Simulation summary

## GaAlNP (space group R3m), at 6 GPa
PBEsol results
calculated band gap: 0.00 eV